{"compound": "ScAl7N8", "space_group": "Cm", "system": "interstitial Ta, an ordered alloy", "method": "DD-RSH-CAM", "closest tantalum–nitrogen distance, charge state +5 [Å]": 1.89, "closest tantalum–nitrogen distance, charge state +4 [Å]": 1.98, "closest tantalum–nitrogen distance, charge state +3 [Å]": 2.08, "closest tantalum–nitrogen distance, charge state +2 [Å]": 2.19, "closest tantalum–nitrogen distance, charge state +1 [Å]": 2.18, "closest tantalum–nitrogen distance, charge state 0 [Å]": 2.26}
{"compound": "YAl3N4", "space_group": "Cm", "system": "Ta on Al's site, an ordered alloy, on the 2a site with 4 N neighbours at a mean 1.95 Å", "method": "DFT-r2SCAN", "closest tantalum–nitrogen distance, charge state +2 [Å]": 1.92, "Ta displacement from the ideal lattice site, charge state +2 [Å]": 0.07, "closest tantalum–nitrogen distance, charge state +1 [Å]": 1.95, "Ta displacement from the ideal lattice site, charge state +1 [Å]": 0.16, "closest tantalum–nitrogen distance, charge state 0 [Å]": 1.95, "Ta displacement from the ideal lattice site, charge state 0 [Å]": 0.24}